DFT results

| Compound | Case | Functional | Remark | ε(-1/-2) − E_VBM, 4H-SiC [eV] | E_CBM − ε(-1/-2) in 4H-SiC [eV] | (-1/-2) charge transition level above the a-SiO₂ VBM [eV] | Separation between the amorphous SiO₂ conduction-band edge and the -1/-2 trap level, EC − Et [eV] |
|---|---|---|---|---|---|---|---|
| interstitial C near the interface of SiO2 on 4H-SiC(1-100) | 0.1 Å into the amorphous SiO2 from interface 1, bonded to 1 C + 1 O + 1 Si at charge +2, bonded to 1 C + 3 Si at charge -2 | HSE06 hybrid DFT | one site in one model; one charge is only metastable; this method missed its lab check | 3.43 | -0.30 | 5.58 | 1.89 |